compound	case	method	remark	core-electron binding energy shift ΔCEBE of In 3d from the In mean in the defect-free film [eV]
melt-quenched amorphous InGaZnO4 (quench rate 3 K/ps)	In atom (with a share of the trapped electrons; neighbours O at 2.09, 2.13, 2.16, 2.23 and 2.38 Å; nearest metal In at 2.88 Å; 2.01 Å from the defect) at an O vacancy (charge 0; the missing O was bonded to 3 In; nearest metals In at 1.9 Å, In at 2.0 Å, In at 2.1 Å, Zn at 2.9 Å and Ga at 3.4 Å)	HSE06 ΔSCF on r2SCAN geometries	not checked against measurements; a learned potential made the glass	-0.43